Simulation summary

compound & space group & system & method & result \\
\hline
Ge$_{3}$Pd$_{6}$Sr$_{2}$ & P31m, #157 & zirconium on the strontium site (Zr$_{\mathrm{Sr}}$), site fraction 1/6 & PBEsol & electronic DOS in a window of about ±0.4 eV centered on the Fermi energy 0.517 states/eV per atom \\
BaLaZn2Si2 & P-3m1 & Mg substituting for Zn, 1 in 8 & WC & electronic DOS in a window of about ±0.4 eV centered on the Fermi energy 0.522 states/eV per atom \\
C$_{3}$N$_{3}$Nb$_{5}$W & P3m1, #156 & neutral nitrogen monovacancy (V$_{\mathrm{N}}$) (site 1 of 3), 48-atom supercell & HSE06 & electronic DOS in a window of about ±0.4 eV centered on the Fermi energy 0.278 states/eV per atom \\
U2Rh2In & P4/mbm & - & HSE06 & electronic DOS in a window of about ±0.4 eV centered on the Fermi energy 0.605 states/eV per atom; spin polarization around the Fermi energy 18.47 %; largest single-site spin moment (m$_{max}$) 1.980 μ_B \\